Calculated properties

Within r2SCAN+rVV10, the (100) surface of K2NH2 (C2) (remark: perhaps lowered by a distortion) is found to have a surface energy σ of 0.2 J/m2.
Within r2SCAN+rVV10, the (-111) surface of MgSiTe3 (P-1) is found to have a surface energy σ of 0.3 J/m2.
The (010) surface of GdHg7Zn8PSe8S7 (Cm) was studied in r2SCAN+rVV10, where its surface energy σ equals 0.5 J/m2.
the AgBi4O10Re(11-2) surface (P-1) was studied in r2SCAN meta-GGA (remark: perhaps lowered by a distortion), where its surface energy σ equals 0.3 J/m2.
the BiLa2O2(312) surface (Cmce) was studied in r2SCAN meta-GGA, where its surface energy σ equals 0.7 J/m2.
Within r2SCAN meta-GGA, the zinc silicon nitride(102) surface (I-42d) is found to have a surface energy σ of 2.4 J/m2.
The (11-26) surface of LiNbO3-type ZnGeO3 (R3c) was studied in r2SCAN meta-GGA (remark: may be polar), where its surface energy σ equals 1.3 J/m2.
Within r2SCAN meta-GGA, the IrW(101) surface (Pmma) is found to have a surface energy σ of 3.3 J/m2.
Within r2SCAN meta-GGA, the Al2C2Nb3(0001) surface (P-6m2) is found to have a surface energy σ of 1.3 J/m2.
Within r2SCAN meta-GGA, the Cu3Ir4Sb4Sc3Sn3Zr4(010) surface (C2) (remark: may be polar) is found to have a surface energy σ of 1.8 J/m2.
The (0001) surface of Sc3GaO6 (R-3) was studied in r2SCAN meta-GGA, where its surface energy σ equals 1.6 J/m2.
Within r2SCAN meta-GGA, the Au2CuZr6(109) surface (I4/mmm) is found to have a surface energy σ of 1.6 J/m2.
the Ga3LaO7Sr(110) surface (Cmm2) was studied in r2SCAN meta-GGA, where its surface energy σ equals 1.5 J/m2.
Within r2SCAN+rVV10, the (0001) surface of CsAcO2 (P63/mmc) is found to have a surface energy σ of 0.5 J/m2.
Within r2SCAN meta-GGA, the Al12In4Mg13(310) surface (I-43m) is found to have a surface energy σ of 0.7 J/m2.
Within r2SCAN meta-GGA, the Bi2Cu3O3Se3Y(012) surface (Pmmn) is found to have a surface energy σ of 0.5 J/m2.
The (10-12) surface of CsMgBi (P63/mmc) was studied in r2SCAN+rVV10, where its surface energy σ equals 0.4 J/m2.
Within r2SCAN meta-GGA, the Re4Si6W3Zr5(120) surface (Amm2) is found to have a surface energy σ of 2.6 J/m2.
Within r2SCAN+rVV10, the In3NaSe3(111) surface (Pnnm) is found to have a surface energy σ of 0.5 J/m2.
The (10-17) surface of Cu6Si (R-3m) was studied in r2SCAN meta-GGA, where its surface energy σ equals 1.5 J/m2.
The (110) surface of ZnIn10Al8SiP20 (P1) was studied in r2SCAN+rVV10 (remark: may be polar), where its surface energy σ equals 1.2 J/m2.
Within r2SCAN meta-GGA, the Al2N2O2Si(001) surface (P4_122) is found to have a surface energy σ of 2.1 J/m2.
The (11-1) surface of Mg8Cd16Zn7PdO32 (C2/m) was studied in r2SCAN meta-GGA, where its surface energy σ equals 1.1 J/m2.
Within r2SCAN meta-GGA, the (110) surface of Si27As4 (I-43m) is found to have a surface energy σ of 1.5 J/m2.
the HgIn6Te4(-111) surface (P-1) was studied in r2SCAN+rVV10, where its surface energy σ equals 0.4 J/m2.
Within r2SCAN meta-GGA, the Cu7La6Sb8(01-12) surface (R3) is found to have a surface energy σ of 0.9 J/m2.
the Cd2Hg2Se3Te(210) surface (C2) was studied in r2SCAN+rVV10, where its surface energy σ equals 0.4 J/m2.
the Cu4ScY(331) surface (F-43m) was studied in r2SCAN meta-GGA, where its surface energy σ equals 1.4 J/m2.
Within r2SCAN meta-GGA, the H2STh(111) surface (Pmmn) is found to have a surface energy σ of 1.0 J/m2.
the Bi5PtSr8(112) surface (I-4) was studied in r2SCAN+rVV10, where its surface energy σ equals 0.7 J/m2.
Within r2SCAN meta-GGA, the CaNaSiTe3(001) surface (C2/m) is found to have a surface energy σ of 0.2 J/m2.
Within r2SCAN meta-GGA, the Bi6O12Se(11-20) surface (R-3) is found to have a surface energy σ of 0.3 J/m2.